Calculated properties

crystal & space group & functional & remark & formation energy referenced to the P21/m phases of Y2O3 and In2O3 [meV per atom] \\
\hline
monoclinic YIn3O6 (yttrium indium oxide) & #6 & LDA & doubtful: it includes the strain energy of another functional's geometry & 4.078 \\